Calculated properties

tetragonal CoRh5 (P4/mmm)
functional: DFT (r2SCAN)
Bader partial charge averaged over Co sites: 0.38 e
Bader partial charge averaged over Rh sites: -0.08 e

cubic K4(O2)6Br (Im-3)
functional: DFT (r2SCAN)
formation energy from the elements: -0.7 eV/atom

monoclinic Cm(IO3)3 (P2_1/c)
functional: DFT (r2SCAN)
nearest-neighbour bond length d(I–O): 1.79 angstrom
minimum Cm–O interatomic distance: 2.33 angstrom

tetragonal YHfIn6 (P4/mmm)
functional: DFT (r2SCAN)
interband contribution to ε_2 at 0.5 eV: 127
interband contribution to ε_2 at 0.75 eV: 54
interband contribution to ε_2 at 1 eV: 26
interband contribution to ε_2 at 1.25 eV: 22
interband contribution to ε_2 at 1.5 eV: 29
interband contribution to ε_2 at 2 eV: 26

tetragonal CaPaV2O8 (I-4m2)
functional: DFT (r2SCAN)
formation energy from the elements: -3.1 eV/atom

tetragonal CrNiAl2 (P4/mmm)
functional: DFT (r2SCAN)
total magnetic moment per atom: 0.0 μ_B/atom

rhombohedral CuZn2Ga6 (R3)
functional: DFT (r2SCAN)
nearest-neighbour bond length d(Cu–Ga): 2.47 angstrom
nearest-neighbour Zn–Zn distance: 2.47 angstrom

orthorhombic Sc2ZrNi4Ge2Si2 (Immm)
functional: DFT (r2SCAN)
interband contribution to ε_2 at 0.5 eV: 37
interband contribution to ε_2 at 0.75 eV: 27
interband contribution to ε_2 at 1 eV: 32
interband contribution to ε_2 at 1.25 eV: 29
interband contribution to ε_2 at 1.5 eV: 23
interband contribution to ε_2 at 2 eV: 20

cubic Mg3Ni2Al (Fd-3m)
functional: DFT (r2SCAN)
cell volume per atom: 16 Å3/atom

trigonal Li2SrPbSb2 (P-3m1)
functional: r2SCAN+rVV10
average QTAIM atomic volume of Li: 4.0 Å^3
average QTAIM atomic volume of Sr: 21.3 Å^3
average QTAIM atomic volume of Pb: 30.1 Å^3
average QTAIM atomic volume of Sb: 49.4 Å^3

monoclinic Sr4RhSb (C2/c)
functional: DFT (r2SCAN)
logarithmic derivative of the magnetic moment with respect to volume: 0.05
inverse volume compressibility: 23.7 GPa

triclinic Li4Cr3V3O12 (P-1)
functional: r2SCAN+U
cell volume per atom: 10 Å3/atom